formula & system & functional & remark & solute binding energy relative to a substitutional site in bulk Cu, negative if bound [eV] \\
\hline
Al at the Σ19 (331)[1-10] symmetric tilt grain boundary in fcc Cu & substituting on the most open Cu site, one solute atom per 1.11 nm² & r2SCAN meta-GGA & this method missed its lab check & 0.00 \\